{"compound": "ordered Sc0.25In0.5Ga0.25N", "space_group": "C2/m, #12", "system": "(010)-oriented surface, 6.4 Å thick film", "method": "AM05", "ionisation energy [eV]": 4.39}
{"compound": "CaZrO3", "space_group": "R-3", "system": "(0001) surface, 10.1 Å film", "method": "HSE06", "ionisation energy [eV]": 5.11}
{"compound": "rock-salt AgBr", "space_group": "Fm-3m", "system": "(001) surface, 14.2 Å film", "method": "HSE06@PBE", "ionisation energy [eV]": 6.35, "observed": "AgBr (Fm-3m): ionisation energy 6 eV (photoemission threshold)"}
{"compound": "ordered HfS1.5Se0.5", "space_group": "P21/m, #11", "system": "freestanding sheet, 2L", "method": "r2SCAN+rVV10", "ionisation energy [eV]": 6.31}
{"compound": "SrHN", "space_group": "Cmcm, #63", "system": "(010)-oriented surface, 12.6 Å thick film", "method": "HSE06", "ionisation energy [eV]": 2.80}
{"compound": "CaCs2Cl2I2", "space_group": "I4/mmm, #139", "system": "(100)-oriented surface, 13.5 Å thick film", "method": "r²SCAN", "ionisation energy [eV]": 5.53}
{"compound": "ZnSnS2", "system": "freestanding sheet", "method": "AM05", "remark": "doubtful", "ionisation energy [eV]": 5.79}
{"compound": "AuCsTe", "space_group": "Pmma, #51", "system": "(001)-oriented surface, 21.8 Å thick film", "method": "PBEsol", "ionisation energy [eV]": 3.52}